Computed values

Crystal  Space group  System  Theory  Remark  Formation enthalpy [eV]
Co4 In1 Mn1  F$\bar{4}$3m  neutral Co-on-Mn antisite (CoMn), 24-atom cell, from the pure elements  r2SCAN  -  1.1
Mo2RhPt  P4/mmm  neutral Mo vacancy, 32-atom cell, from the pure elements  PET-MAD-S 1.6 (machine-learned potential)  -  2.2
In1 N1 Sc1 Zr2  P4/mmm  neutral vacant N site (VN), 30-atom cell, from the pure elements  HSE06  doubtful: it includes the strain energy of another functional's geometry  3.9
Co1 Ir1 Sc2  P4/mmm  neutral vacant Sc site (VSc), 32-atom cell, from the pure elements  r2SCAN  -  4.8